Simulation summary

Si5Ge3 (P-43m), +1.2% biaxial strain in the (111) plane
functional: DFT (PBE)
average volume per atom: 22.0 Å^3/atom